| formula | space group | system | functional | bulk modulus B_0 [GPa] | experimental value |
|---|---|---|---|---|---|
| 4H-SiC | P63mc | at 7.5 GPa | PBEsol | 251 | SiC (4H, P63mc) at ambient pressure: bulk modulus 220 GPa (300 K, adiabatic, from measured elastic constants) |